Calculated properties

Q: What does r2SCAN+rVV10 give for the band of the C-C stretch of CH3 bonded to C (the lower in wavenumber of 2 such; 2 modes per cell) at the reacting site after the step O-SiMe3* + [AlMe2(OiPr)]2 → O-Al2Me3(OiPr)2* + SiMe4 (earlier: SiMe3(NMe2) binds at O-H and loses NMe2 as HNMe2) on α-cristobalite SiO2(101) surface with 4.9 single silanol groups per nm² (cell covering 1.6 square nanometres) (remark: not checked against measurements; the product may have lower forms)?
A: The IIR per cell (E ⊥ surface) is 2.4 km/mol.